Within HSE06, Ba3Sr2In4 (P-3m1) is found to have a density of states within about 0.4 eV of the Fermi energy of 0.633 states/eV per atom.
the Cr2FeAl(110) surface (F-43m) (4.0-Å-thick slab) was studied in optB86b-vdW (remark: doubtful), where its density of states within about 0.2 eV of the Fermi energy equals 0.949 states/eV per atom, its spin polarization near the Fermi level equals -12.65 % and its largest on-site spin moment equals 2.200 μ_B.
Within PET-OMat-S (machine-learned potential), a sheet of PdSnSe4 (P2/m) (1 layer) (remark: doubtful: it includes the strain energy of another functional's geometry) is found to have a formation enthalpy of -0.31 eV atom⁻¹.
the Ir5RhAl6(010) surface (Cmmm) (6.3-Å-thick slab) was studied in PBEsol, where its work function equals 5.06 eV.